First-principles data

The Sc<sub>Zr</sub>-La<sub>Zr</sub> associate in monoclinic O<sub>2</sub>Zr (charge -1, spin 1/2, about C1 symmetry, nucleus: Zr with 7 O at 2.02 to 2.37 Å, 2.09 Å from the atom with the most spin) was studied in r2SCAN on HSE06 geometries (remark: this charge is never the stable one), where its quadrupolar coupling constant of ⁹¹Zr equals -43.5 MHz and its Voronoi spin population of the atom equals -0.016 electrons.